DFT results

- CaAu2AgZn2 [P-3m1], -3% biaxial strain in the (0001) plane: PBEsol electronic DOS in a window of about ±0.2 eV centered on the Fermi energy 0.372 states/eV per atom, energy relative to the unstrained structure 18.07 meV atom⁻¹, avg. in-plane stress (+ = tension) -5.452 GPa
- VGa [Cmcm, no. 63], cell parameters taken from TaGa: HSE12 electronic DOS in a window of about ±0.2 eV centered on the Fermi energy 0.195 states/eV per atom, mean magnitude of the group velocity on the Fermi surface 3.939 10⁵ m/s
- Mg3Cu2 [P-3m1]: PBEsol electronic DOS in a window of about ±0.2 eV centered on the Fermi energy 0.463 states/eV per atom, free-carrier plasma energy averaged over all directions 7.299 eV, intraband plasma frequency ωp (E ∥ ab) 7.222 eV, Drude plasma frequency for light polarized along c 7.451 eV, direction-averaged ρλ 8.552 10⁻¹⁶ Ω m², ρλ figure of merit for basal-plane transport 8.974 10⁻¹⁶ Ω m²
- HfVN₂ [Pmmn, no. 59]: PBEsol (remark: not the ground state; doubtful) electronic DOS in a window of about ±0.2 eV centered on the Fermi energy 0.616 states/eV per atom
- InVSe₂ [P-6m2, no. 187], +2.25% shear deformation between [0001] and [1-100]: r2SCAN electronic DOS in a window of about ±0.2 eV centered on the Fermi energy 0.554 states/eV per atom, mean magnitude of the group velocity on the Fermi surface 3.568 10⁵ m/s, energy relative to the unstrained structure 0.450 meV atom⁻¹, shearing stress 0.287 GPa
- Sn₂Ge₃C [P3m1, no. 156], (10-10) in-plane biaxial strain of -1.2%: LDA electronic DOS in a window of about ±0.2 eV centered on the Fermi energy 0.120 states/eV per atom
- TaIr₂Cu [P4/mmm, no. 123], cell parameters taken from TaCo₂Cu: r2SCAN electronic DOS in a window of about ±0.2 eV centered on the Fermi energy 0.129 states/eV per atom, free-carrier plasma energy averaged over all directions 4.167 eV, intraband plasma frequency ωp (E ∥ ab) 4.301 eV, Drude plasma frequency for light polarized along c 3.884 eV, direction-averaged ρλ 23.45 10⁻¹⁶ Ω m², ρλ figure of merit for basal-plane transport 22.18 10⁻¹⁶ Ω m²
- VSn₂S₅Se [P3m1, no. 156], cell parameters taken from ZrSn₂S₅Se: HSE06+D3(BJ) electronic DOS in a window of about ±0.2 eV centered on the Fermi energy 0.173 states/eV per atom, spin polarization around the Fermi energy 98.90 %, highest spin magnetic moment among all atomic sites 1.683 μ_B
- ZrNbGeS6 [P3m1]: rVV10 electronic DOS in a window of about ±0.2 eV centered on the Fermi energy 0.313 states/eV per atom, G_VRH 25.31 GPa, Hill-averaged Young's modulus 63.30 GPa, second-order elastic constant C11 133.6 GPa, second-order elastic constant C12 37.38 GPa, second-order elastic constant C13 12.98 GPa
- Ga₄N₃Sb [P3m1, no. 156]: PBEsol electronic DOS in a window of about ±0.2 eV centered on the Fermi energy 0.173 states/eV per atom
- beta-Ta₂H: LDA electronic DOS in a window of about ±0.2 eV centered on the Fermi energy 0.503 states/eV per atom, mean magnitude of the group velocity on the Fermi surface 5.466 10⁵ m/s
- Rh₂In₃ [P-3m1, no. 164], pressure: 4 GPa: PBEsol electronic DOS in a window of about ±0.2 eV centered on the Fermi energy 0.624 states/eV per atom
- YInH₆ [R-3m, no. 166]: r2SCAN electronic DOS in a window of about ±0.2 eV centered on the Fermi energy 0.112 states/eV per atom
- Ag₇Pt [Fm-3m, no. 225], cell parameters taken from Rh₇Pt: r2SCAN electronic DOS in a window of about ±0.2 eV centered on the Fermi energy 0.201 states/eV per atom
- Mo₃Cu [Immm, no. 71], cell parameters taken from Mo₃Ag: PBEsol electronic DOS in a window of about ±0.2 eV centered on the Fermi energy 0.833 states/eV per atom, mean magnitude of the group velocity on the Fermi surface 3.864 10⁵ m/s, free-carrier plasma energy averaged over all directions 5.111 eV, direction-averaged ρλ 8.765 10⁻¹⁶ Ω m²
- CoW [Pm-3m, no. 221]: SCAN (remark: not the ground state) electronic DOS in a window of about ±0.2 eV centered on the Fermi energy 0.697 states/eV per atom, spin polarization around the Fermi energy 15.11 %, highest spin magnetic moment among all atomic sites 1.797 μ_B
- Cu [Fm-3m]: HSE06 electronic DOS in a window of about ±0.2 eV centered on the Fermi energy 0.230 states/eV per atom, mean magnitude of the group velocity on the Fermi surface 14.39 10⁵ m/s
- Nb₃Rh [Pm-3n, no. 223], (001) in-plane biaxial strain of +0.75%: AM05 electronic DOS in a window of about ±0.2 eV centered on the Fermi energy 0.771 states/eV per atom, energy relative to the unstrained structure 2.584 meV atom⁻¹, avg. in-plane stress (+ = tension) 3.362 GPa
- Zr₂AlN [R-3m, no. 166], cell parameters taken from Ti₂AlN: r2SCAN electronic DOS in a window of about ±0.2 eV centered on the Fermi energy 0.289 states/eV per atom, mean magnitude of the group velocity on the Fermi surface 5.587 10⁵ m/s, free-carrier plasma energy averaged over all directions 4.596 eV, intraband plasma frequency ωp (E ∥ ab) 4.725 eV, Drude plasma frequency for light polarized along c 4.327 eV, direction-averaged ρλ 14.64 10⁻¹⁶ Ω m²
- YHf2N3 [P-3m1], +2% uniaxial strain along [0001]: mBEEF electronic DOS in a window of about ±0.2 eV centered on the Fermi energy 0.246 states/eV per atom, energy relative to the unstrained structure 5.584 meV atom⁻¹, uniaxial stress (tension positive) 7.426 GPa
- Ta₅Sn [Cmmm, no. 65]: OFR2 electronic DOS in a window of about ±0.2 eV centered on the Fermi energy 0.688 states/eV per atom
- BaPdO₃ [Pm-3m, no. 221]: r2SCAN electronic DOS in a window of about ±0.2 eV centered on the Fermi energy 1.006 states/eV per atom, relative energy E_rel (reference: P63mc structure) 161.6 meV atom⁻¹
- Sc2TiN [Immm], on the lattice of Sc2ZrN: r2SCAN electronic DOS in a window of about ±0.2 eV centered on the Fermi energy 0.794 states/eV per atom, mean magnitude of the group velocity on the Fermi surface 2.398 10⁵ m/s, free-carrier plasma energy averaged over all directions 2.889 eV, direction-averaged ρλ 16.94 10⁻¹⁶ Ω m²
- ZrCuInAl [Pmmm, no. 47]: WC electronic DOS in a window of about ±0.2 eV centered on the Fermi energy 0.361 states/eV per atom, mean magnitude of the group velocity on the Fermi surface 5.706 10⁵ m/s
- Fe₄Ga₃ [I4/mmm, no. 139], cell parameters taken from Fe₄Al₃: HSE06 electronic DOS in a window of about ±0.2 eV centered on the Fermi energy 0.240 states/eV per atom, spin polarization around the Fermi energy -22.49 %, highest spin magnetic moment among all atomic sites 3.041 μ_B
- BaRhGa [P4/nmm, no. 129], cell parameters taken from SrRhGa: LDA electronic DOS in a window of about ±0.2 eV centered on the Fermi energy 0.477 states/eV per atom
- ZnAgIn [P4/nmm, no. 129], cell parameters taken from AuAgIn: r2SCAN+SOC electronic DOS in a window of about ±0.2 eV centered on the Fermi energy 0.245 states/eV per atom
- ZrNbVW [F-43m]: PBEsol electronic DOS in a window of about ±0.2 eV centered on the Fermi energy 1.493 states/eV per atom, mean magnitude of the group velocity on the Fermi surface 4.263 10⁵ m/s, G_VRH 40.84 GPa, Hill-averaged Young's modulus 114.1 GPa, second-order elastic constant C11 268.0 GPa, second-order elastic constant C12 142.0 GPa
- NbSiC [P4/nmm, no. 129]: r2SCAN electronic DOS in a window of about ±0.2 eV centered on the Fermi energy 0.444 states/eV per atom, free-carrier plasma energy averaged over all directions 8.346 eV, intraband plasma frequency ωp (E ∥ ab) 6.980 eV, Drude plasma frequency for light polarized along c 10.56 eV, direction-averaged ρλ 6.153 10⁻¹⁶ Ω m², ρλ figure of merit for basal-plane transport 8.548 10⁻¹⁶ Ω m²
- Rh2PdGa [I4/mmm]: LDA electronic DOS in a window of about ±0.2 eV centered on the Fermi energy 1.229 states/eV per atom, mean magnitude of the group velocity on the Fermi surface 2.359 10⁵ m/s
- Mg3Cu2Pb [P4/mmm]: r2SCAN+SOC electronic DOS in a window of about ±0.2 eV centered on the Fermi energy 0.292 states/eV per atom
- PtPdNi₂Si₂ [P4mm, no. 99], +1.6% axial strain along [001] at fixed cross-section: PBEsol electronic DOS in a window of about ±0.2 eV centered on the Fermi energy 0.173 states/eV per atom, free-carrier plasma energy averaged over all directions 3.527 eV, intraband plasma frequency ωp (E ∥ ab) 3.696 eV, Drude plasma frequency for light polarized along c 3.163 eV, direction-averaged ρλ 26.88 10⁻¹⁶ Ω m², ρλ figure of merit for basal-plane transport 24.43 10⁻¹⁶ Ω m²